Calculated properties

compound & symmetry & system & functional & result \\
\hline
Al$_{3}$B$_{2}$Mo$_{2}$ & Cmmm & - & DFT-PBEsol & compression modulus 189 GPa \\
O$_{9}$P$_{2}$Sb$_{2}$Tl$_{2}$ & P2$_{1}$/c & temperature: 300 & Boltzmann equation in r2SCAN & average phonon linewidth-to-frequency ratio at room temperature from the Boltzmann transport equation with r2SCAN 10.40 % \\